HfNb2Mo8 in C2/m, (100) surface, 7.8 Å film by rev-vdW-DF2 (remark: doubtful: it includes the strain energy of another functional's geometry) => specific surface energy 3.3 J/m²
Mn3AuN in Pm-3m, C substituting for N, 1 in 8 by PBEsol+DMFT (remark: not the ground state) => maximum PM-phase persistent d-shell moment 3.547 μ_B, largest instantaneous d-shell moment m_inst 3.712 μ_B
ilmenite-type NiTiO3, As_Ni center, site fraction 1/8 by r2SCAN+rVV10 (remark: not the ground state) => substitution energy 2.7 eV
La4Co2PdAuC2 in I4/mmm by PET-OMat-S (machine-learned potential) => Debye temperature from elastic constants 247.7 K
Fe2Rh6B in Fm-3m, (111) facet, film thickness 4.5 Å by DFT-HSE06 => electronic density of states near the Fermi level (within about 0.2 eV) 0.414 states/eV per atom, spin polarisation in the vicinity of the Fermi level -19.86 %, max. atomic spin moment m_s 3.747 μ_B
Co3Al in P-6m2, (11-20) facet, film thickness 3.8 Å by DFT-PBEsol => calculated band gap 0.0 eV
Y3AsS2 in P-3m1, (10-10) surface, 6.8 Å film by SOGGA => electronic density of states near the Fermi level (within about 0.2 eV) 0.509 states/eV per atom
WMoSi2 in P4mm, (110) surface, 13.4 Å film by HSEsol => work function Φ 4.6 eV
CrPdP in P-62m, (10-10) facet, film thickness 5.5 Å by DFT-HSE06 => net magnetic moment μ 1.2 μB/atom
Hf4CN in Cmmm, W_Hf center (next to 2 C and 1 N), site fraction 1/16 by DFT-r2SCAN => electronic density of states near the Fermi level (within about 0.4 eV) 0.397 states/eV per atom
Zn2SeTe in R3m, Te_Zn⁰ center (next to 3 Se and 1 Te), 28-atom cell, chemical potentials of the pure elements by PET-OMAD-S (machine-learned potential) => ΔE_f 2.8 eV
ScVO3 in Pnma by r2SCAN+rVV10 => mean atomic volume 10 A^3/atom
SrBiBS4 in P-1, neutral Sr vacancy, 28-atom cell, from the pure elements by DFT-r2SCAN => ΔE_f 6.5 eV
La4Y2O9 in Cm, neutral La vacancy (site 1 of 4), 30-atom cell by DFT-PBEsol => net spin magnetization integrated over the cell 3 μ_B, max. atomic spin moment m_s 0.594 μ_B
Sr6Pt2Au in P-31m, (10-11) facet, film thickness 9.5 Å by DFT-r2SCAN => calculated band gap 0.0 eV
V2CrCo in P4/mmm, neutral Co-on-Cr antisite, 32-atom cell, from the pure elements by SevenNet-l3i5 (machine-learned potential) (remark: doubtful: it relaxed to a cell whose proportions differ from the given one's by over 8%) => ΔE_f 0.1 eV
InGaTe2 in I4/mcm, (101) facet, film thickness 5.2 Å by HISS => calculated band gap 0.9 eV
NiCu in Pnma, (100) facet, film thickness 3.5 Å by HSEsol => electronic density of states near the Fermi level (within about 0.2 eV) 0.227 states/eV per atom, spin polarisation in the vicinity of the Fermi level -16.77 %, max. atomic spin moment m_s 0.928 μ_B
Ta5Mo2 in R-3m by PBEsol+DMFT => maximum PM-phase persistent d-shell moment 0.067 μ_B, largest instantaneous d-shell moment m_inst 1.720 μ_B, quasiparticle mass renormalisation 1.023
Mg4ZrNb3N8 in R-3m, V_Nb⁰ center, 32-atom cell, chemical potentials of the pure elements by mBEEF (remark: doubtful: it includes the strain energy of another functional's geometry) => ΔE_f 3.9 eV
Hf7TiC2N2 in Pmm2, Zr_Hf center (site 4 of 5), site fraction 1/21 by DFT-HSE06 => electronic density of states near the Fermi level (within about 0.4 eV) 0.362 states/eV per atom
Pb5S4Te in Immm, (010) facet, film thickness 12.1 Å by DFT-HSE06 => calculated minimum direct band gap 1.679 eV
MgCu2In, (110) film, about 11 Å thick, with Ag for the outermost Cu by DFT-PBEsol => work function Φ 4.3 eV
α-MoO3 in Pnma, Mn_Mo center, dopant: Mn, 12.5% by PBEsol+DMFT => maximum PM-phase persistent d-shell moment 0.983 μ_B, largest instantaneous d-shell moment m_inst 1.933 μ_B
Ni4AuS8 in F-43m, Fe substituting for Au, 1 in 4 by DFT-HSE06 => electronic density of states near the Fermi level (within about 0.4 eV) 0.314 states/eV per atom
Pd6CuBi in P4/mmm, Pb_Bi center, site fraction 1/4 by BLYP (remark: doubtful: it includes the strain energy of another functional's geometry) => substitution energy 0.0 eV
FrCsMn2Br6 in P-6m2 by DFT-r2SCAN (remark: not the ground state) => compression modulus 15 GPa
ZrTi5Co4Si6 in Amm2 by BEEF-vdW (remark: doubtful: it includes the strain energy of another functional's geometry) => formation enthalpy -0.7 eV atom⁻¹
Sn2Si3C2Ge3 in I-4m2, (100) facet, film thickness 7.5 Å by vdW-DF3-opt1 (remark: doubtful: the cells may differ in a second way, such as a distortion that only some of them made, so their differences needn't come from the stated change) => work function Φ 4.9 eV
Sr2IrAuIn4 in Amm2, (010) facet, film thickness 11.2 Å by r2SCAN+SOC (remark: doubtful: it includes the strain energy of another functional's geometry) => specific surface energy 1.0 J/m²
Fe2Co2Ni in I4mm, (100) surface, 4.9 Å film by DFT-HSE06 (remark: doubtful: the run may have ended in a false, metastable or unconverged electronic or spin state) => electronic density of states near the Fermi level (within about 0.2 eV) 0.273 states/eV per atom, spin polarisation in the vicinity of the Fermi level -6.98 %, max. atomic spin moment m_s 3.287 μ_B
ScHfN2 in P63/mmc, C_N center, site fraction 1/16 by r2SCAN+D3(BJ) => electronic density of states near the Fermi level (within about 0.4 eV) 0.246 states/eV per atom